compound  space group  system  method  remark  ΔE_B(O 1s) relative to the same site in the perfect lattice [eV]  O 1s binding energy minus its site-averaged value in the defect-free lattice [eV]
monoclinic GaInO4Zn  P2/m, no. 10  indium-site vacancy (V_{In}), Ga and Zn ordered in rows, charge -3, on the In site with 6 O at 2.15 to 2.21 Å, atom: O with 1 Zn at 1.88 Å and 2 In at 2.06 Å, 2.4 Å from the defect  HSE06 ΔSCF on r²SCAN geometries  such values missed their lab check  -1.85  -2.09